DFT results

cubic MgZrIrPt in F-43m / DFT (r2SCAN) / real part ε1 of the complex permittivity for 633 nm light -2.9 / imaginary part of the dielectric function at 633 nm 8.2
rhombohedral BaAu6Ge3 in R3 / DFT (r2SCAN) / real part ε1 of the complex permittivity for 633 nm light -2.1 / imaginary part of the dielectric function at 633 nm 25
orthorhombic SrZnGa2Sn in Imm2 / DFT (r2SCAN) / real part ε1 of the complex permittivity for 633 nm light -0.01 / imaginary part of the dielectric function at 633 nm 23
hexagonal close-packed aluminum / DFT (r2SCAN) / real part ε1 of the complex permittivity for 633 nm light -63 / imaginary part of the dielectric function at 633 nm 19
monoclinic V2CuAl in P21/m / DFT (r2SCAN) / real part ε1 of the complex permittivity for 633 nm light 4.9 / imaginary part of the dielectric function at 633 nm 24
cubic ScAg3 in Pm-3n / DFT (r2SCAN) / real part ε1 of the complex permittivity for 633 nm light -12 / imaginary part of the dielectric function at 633 nm 29
orthorhombic ZrPd2Cu in Pmmn / DFT (r2SCAN) / real part ε1 of the complex permittivity for 633 nm light 9.3 / imaginary part of the dielectric function at 633 nm 20
Nb2Rh2In in P4/mbm / DFT (r2SCAN) / real part ε1 of the complex permittivity for 633 nm light 4.5 / imaginary part of the dielectric function at 633 nm 30
orthorhombic SrCu2Au10 in Fmmm / DFT (r2SCAN) / real part ε1 of the complex permittivity for 633 nm light -10 / imaginary part of the dielectric function at 633 nm 9.9
Sc3RhPt3 in R-3 / DFT (r2SCAN) / real part ε1 of the complex permittivity for 633 nm light -3.2 / imaginary part of the dielectric function at 633 nm 16
Mg4GaSn3 in Pmm2 / DFT (r2SCAN) / real part ε1 of the complex permittivity for 633 nm light 7.6 / imaginary part of the dielectric function at 633 nm 32
Y3Mg3CuAgAu in P-6 / DFT (r2SCAN) / real part ε1 of the complex permittivity for 633 nm light -11 / imaginary part of the dielectric function at 633 nm 17
trigonal Li2Ba3TaO6 in P-3m1 / DFT (r2SCAN) / real part ε1 of the complex permittivity for 633 nm light 3.4 / imaginary part of the dielectric function at 633 nm 0.44
tetragonal YGa2Ge in P4/mmm / DFT (r2SCAN) / real part ε1 of the complex permittivity for 633 nm light -13 / imaginary part of the dielectric function at 633 nm 24
Ca3RhIn in Fmmm / DFT (r2SCAN) / real part ε1 of the complex permittivity for 633 nm light -7.4 / imaginary part of the dielectric function at 633 nm 13
monoclinic Pd2Au6Bi in C2/m / DFT (r2SCAN) / real part ε1 of the complex permittivity for 633 nm light -8.7 / imaginary part of the dielectric function at 633 nm 16
tetragonal LaYAs2 in P4/mmm / r2SCAN+rVV10 / real part ε1 of the complex permittivity for 633 nm light 8.5 / imaginary part of the dielectric function at 633 nm 9.0
hexagonal BaZnSi in P-6m2 / DFT (r2SCAN) / real part ε1 of the complex permittivity for 633 nm light 0.40 / imaginary part of the dielectric function at 633 nm 11
La6Ru2In in C2/m / DFT (r2SCAN) / real part ε1 of the complex permittivity for 633 nm light -0.41 / imaginary part of the dielectric function at 633 nm 22
Sr4AgAuN in Cmcm / DFT (r2SCAN) / real part ε1 of the complex permittivity for 633 nm light 0.05 / imaginary part of the dielectric function at 633 nm 5.9
tetragonal Ti2In5 in P4/mbm / DFT (r2SCAN) / real part ε1 of the complex permittivity for 633 nm light 1.7 / imaginary part of the dielectric function at 633 nm 24
monoclinic Sc4Sb2PSe in P2/m / DFT (r2SCAN) / real part ε1 of the complex permittivity for 633 nm light 6.8 / imaginary part of the dielectric function at 633 nm 10
tetragonal Zr6IrPd in I4/mmm / DFT (r2SCAN) / real part ε1 of the complex permittivity for 633 nm light -9.7 / imaginary part of the dielectric function at 633 nm 25
orthorhombic BeZrTe in Cmmm / r2SCAN+rVV10 / real part ε1 of the complex permittivity for 633 nm light 8.8 / imaginary part of the dielectric function at 633 nm 10
monoclinic Ba2BiTe4 in C2/m / r2SCAN+rVV10 / real part ε1 of the complex permittivity for 633 nm light 4.2 / imaginary part of the dielectric function at 633 nm 7.0
orthorhombic Ti3Al5 in Cmmm / DFT (r2SCAN) / real part ε1 of the complex permittivity for 633 nm light -1.2 / imaginary part of the dielectric function at 633 nm 19
La5In4Al in P4/mmm / DFT (r2SCAN) / real part ε1 of the complex permittivity for 633 nm light -2.2 / imaginary part of the dielectric function at 633 nm 21
orthorhombic Y6Ir2Sn in Immm / DFT (r2SCAN) / real part ε1 of the complex permittivity for 633 nm light 1.2 / imaginary part of the dielectric function at 633 nm 19
cubic ScCoRuGe in F-43m / DFT (r2SCAN) / real part ε1 of the complex permittivity for 633 nm light 4.0 / imaginary part of the dielectric function at 633 nm 21
cubic ScFeNiAl in F-43m / DFT (r2SCAN) / real part ε1 of the complex permittivity for 633 nm light -3.3 / imaginary part of the dielectric function at 633 nm 15
tetragonal LaNi9Ge2 in I41/amd / DFT (r2SCAN) / real part ε1 of the complex permittivity for 633 nm light -12 / imaginary part of the dielectric function at 633 nm 23
hexagonal LaPdPtGa in P-6m2 / DFT (r2SCAN) / real part ε1 of the complex permittivity for 633 nm light -2.9 / imaginary part of the dielectric function at 633 nm 8.1